Calculated properties

When Na₃AsOS₃ (R3m) is calculated with r²SCAN, the energy of formation is -1.15 eV per atom. We ran r2SCAN+rVV10 on Li2PbF6 (P-31m) and found that its energy of formation is -2.67 eV per atom. When americium(II) oxide (P6₃mc) is calculated with r²SCAN, the energy of formation is -2.83 eV per atom. We ran PBEsol on α-strontium monouranate and found that its energy of formation is -3.25 eV per atom. Measurements on it find a formation enthalpy of -1989.6 kJ/mol (α, 298.15 K, solution calorimetry).